First-principles data

When Ga on In's site beside a vacancy of Se in free-standing monolayer InSe is calculated with r²SCAN+rVV10 (remark: not checked against measurements), the binding energy (positive if they attract) (between neutral defects) is -0.25 eV. We ran r²SCAN-D4//ωB97X-D3(BJ) on the gas-phase dissociative ionization e⁻ + Mg(NH2)(NHtBu) → Mg(NH2) + NHtBu⁺ (rearranged) + 2 e⁻ (remark: not checked against measurements) and found that its thermochemical threshold energy at 0 K is 8.10 eV.